Calculated properties

Formula; Space group; Case; Theory; Remark; Result
HfPdMn; I4mm, no. 107; -; BEEF-vdW; not the ground state; formation energy -0.3 eV atom⁻¹
InGaAl₅N₇; R3m, no. 160; -; PET-OMAD-S (machine-learned potential); -; average volume per atom 11 A^3/atom
BaSr2Ti3O9; P-3m1; +2.4% uniaxial strain along [11-20], other dimensions held; HSE; -; computed band-gap energy 3.1 eV
Fe₆TlGe; P4/mmm, no. 123; -; PET-OMat-S (machine-learned potential); -; "elastic constant C44 90.84 GPa; νH 0.307; isotropic aggregate VP 4.431 km s⁻¹; speed of sound (shear waves, polycrystal) 2.339 km s⁻¹; θD from elastic constants 330.2 K"
NbW2S6; Cm; -; r2SCAN+D3(BJ); -; formation energy -1.1 eV atom⁻¹
Nb₂IrGa₃; R-3m, no. 166; -; r²SCAN; -; near-Fermi-level density of states (DOS, window half-width ≈ 0.2 eV) 0.555 states/eV per atom
VC; Cmcm, no. 63; -; GGA-PBEsol; -; "near-Fermi-level density of states (DOS, window half-width ≈ 0.2 eV) 0.514 states/eV per atom; average Fermi velocity 4.619 10⁵ m/s"
C₇H₆ClNO₂; P-1, no. 2; at 6 gigapascals; rVV10; -; harmonic mean of the directional hole effective masses 2.366 m_e
Hg₂Cd₃Te₅; R3m, no. 160; -; PET-MAD-S 1.6 (machine-learned potential); -; average volume per atom 35 A^3/atom
La₄Ir₃Si; Pmm2, no. 25; at 3 gigapascals; GGA-PBEsol; -; near-Fermi-level density of states (DOS, window half-width ≈ 0.2 eV) 0.586 states/eV per atom
Mg₂Ni₂Si₃; C2/m, no. 12; at 4 gigapascals; r²SCAN; -; average volume per atom 13 A^3/atom
C₅Cl₃BrOS; P2₁/c, no. 14; -; HSE06+D3; -; computed minimum vertical band gap 3.829 eV
SnGe₃; P-4m2, no. 115; -; SCAN; -; near-Fermi-level density of states (DOS, window half-width ≈ 0.2 eV) 0.044 states/eV per atom
Al₇InP₈; P-3m1, no. 164; -; r2SCAN+D3(BJ); -; "R(589 nm) 46.57 %; RI at 589 nm 5.039; Im(ñ) at 589 nm 1.120; RI at 193 nm 1.308; Im(ñ) at 193 nm 3.205"
LaHgSbS; R-3m, no. 166; -2.4% (0001) biaxial strain; r²SCAN; -; (0001) out-of-plane strain 1.681 %
Br; Pbcm, no. 57; -; HSE06+D3(BJ); -; harmonic mean of the directional hole effective masses 0.426 m_e
Ir₄NiCu; P3m1, no. 156; at the lattice parameters of Co₄NiCu; GGA-PBEsol; -; near-Fermi-level density of states (DOS, window half-width ≈ 0.2 eV) 0.924 states/eV per atom
VMoF6; I4/mmm; -; r²SCAN; -; magnetic moment per atom 0.1 μB/atom
Ti₄Mn₃Fe; I4/mmm, no. 139; I4/mmm-ordered, unlike-pair fraction 50%; r²SCAN; -; formation energy -0.1 eV atom⁻¹
C10H8N2S2; P21/c; at 4.5 GPa; rVV10; -; computed minimum vertical band gap 2.347 eV
LaPdSi2; Cmcm; -; HSE; -; formation energy -1.0 eV atom⁻¹
Co₂ZnGa; I4/mmm, no. 139; -; HSE; -; computed band-gap energy 0.0 eV
NbV3Mo2Si2; Pmm2; +1% uniaxial strain along [010]; r2SCAN+SOC; -; near-Fermi-level density of states (DOS, window half-width ≈ 0.2 eV) 0.611 states/eV per atom
Hf₂Nb₂CN; P3m1, no. 156; -; r²SCAN; -; "ρ 10.66 g/cm³; mean nearest-neighbor separation 2.216 Å; lattice parameter along the a axis 3.172 Å; lattice parameter c 10.17 Å; average nearest-neighbor distance at the 3-coordinate Hf site 2.250 Å"
Fe₄Pt₃Ni; I4/mmm, no. 139; -; GGA-PBEsol; -; magnetic moment per atom 1.6 μB/atom
Si₃C₂Sn; P3m1, no. 156; at 4 gigapascals; r2SCAN+SOC; -; near-Fermi-level density of states (DOS, window half-width ≈ 0.4 eV) 0.112 states/eV per atom
V₃Te; I-42m, no. 121; -; GGA-PBEsol; -; near-Fermi-level density of states (DOS, window half-width ≈ 0.4 eV) 1.044 states/eV per atom
Ti₃Se₂Te₄; P-3m1, no. 164; -; rVV10; without LO-TO splitting; highest phonon wavenumber at q = 0 (without LO–TO splitting) 269 1/cm
Mg₃SnSi₂O₈; C2/m, no. 12; -; PBEsol+U; -; conduction-band effective mass 2.19 m_e
Mg₄Pt₂GaSn; P-6m2, no. 187; -; MACE-MPA-0 (machine-learned potential); -; formation energy -0.6 eV atom⁻¹
Mn3WO6; R-3; -; GW (G₀W₀@r2SCAN); not the ground state; computed band-gap energy 2.2 eV
HfNbZrS₆; R3, no. 146; -; r2SCAN+rVV10; -; computed band-gap energy 0.0 eV